Calculations on trigonal W3RuCN3 (space group P3m1, No. 156) with PBEsol yield a N(E) within ~0.2 eV of E_F of 0.607 states/eV per atom.
Calculations on hexagonal ordered Ru2Si0.25Ge0.75 (space group P-6m2, No. 187) (on the lattice of Co8SiGe3) with optB88-vdW (remark: doubtful: the average over energy may be far from the value at the Fermi level itself, and can even change the other way) yield a N(E) within ~0.4 eV of E_F of 0.998 states/eV per atom.